Simulation summary

PBEsol gives the (0001) Hf<sub>2</sub>Zr<sub>5</sub>B<sub>4</sub>N<sub>4</sub> surface in R-3m, no. 166 a surface energy of 2.53 J/m2.

r²SCAN gives SrGeN<sub>2</sub> in I-42d, no. 122 a binding energy of a hydrogen-like donor of 23.99 meV, an orbital radius of a hydrogen-like donor of 20.9 Å and a static permittivity that screens a point charge of 14.3.

r²SCAN gives MgHg4SeS4 in I-4 a bulk modulus of 57 GPa.

r²SCAN gives K3PdH3 in P42/mnm a formation energy of -0.29 eV/atom.

r²SCAN predicts that the (010) face of Sc<sub>9</sub>Rh<sub>12</sub>Hg<sub>5</sub> intermetallic in Cmmm, no. 65 has an adsorption energy of whole H2O in r2SCAN of -0.17 eV.

r2SCAN+rVV10 gives the strontium magnesium telluride SrMg<sub>2</sub>Te<sub>3</sub> in Pnma, no. 62 a volume of 30.4 Å³/atom.

r²SCAN gives the titanium vanadium germanide TiV<sub>4</sub>Ge<sub>3</sub> in I4/mcm, no. 140 a largest atomic moment of 1.46 μB, a magnetisation of 0.00 T, a size of the spin polarisation at Fermi level of 0.00 % and a lead of parallel spins over the best other order of -62 meV per magnetic atom.

PET-MAD, by classical dynamics gives the nickel silicide Ni<sub>3</sub>Si<sub>2</sub> in Pnma, no. 62 (temperature: 1200) a mean linear thermal expansion from 300 K to 1200 K in dynamics under a universal potential of 15.3 10⁻⁶/K.

r²SCAN predicts that the (001) surface of TaMo3Au2 in P21/m has a work function of 4.67 eV.

r2SCAN+rVV10 predicts that PCl<sub>3</sub> in Pnma, no. 62 has a hole self-trapping energy of 0.46 eV and a depth of the self-trapped hole's level of 1.44 eV.

r²SCAN gives the beryllium thorium nitride Be<sub>4</sub>ThN<sub>4</sub> in P4/nbm, no. 125 a density of 6.42 g/cm³, an energy above competing phases of 24 meV/atom and a cohesive energy of 5.83 eV/atom.

r²SCAN gives the (0001) surface of Ba9Pd6N2 in R-3 a surface energy of 0.42 J/m2.

r²SCAN predicts that the (21-30) face of lithium magnesium telluride Li<sub>6</sub>MgTe<sub>4</sub> in P6<sub>3</sub>mc, no. 186 has a surface energy of 0.25 J/m2.

In experiments on Na2MoO4 (Fd-3m), the formation enthalpy is -1466 kJ/mol, or -2.171 eV/atom (298 K). r²SCAN gives cubic Na<sub>2</sub>MoO<sub>4</sub> a formation energy of -2.24 eV/atom.

r²SCAN predicts that Mg2Nb11Ga39O4 in Cmmm has a density of 7.41 g/cm³, an energy above competing phases of 166 meV/atom, a cohesive energy of 3.96 eV/atom and a states at Fermi level of 0.30 per eV per atom.

r²SCAN predicts that the (20-3) face of sodium copper sulfide NaCuS<sub>2</sub> in C2/m, no. 12 has a surface energy of 0.32 J/m2.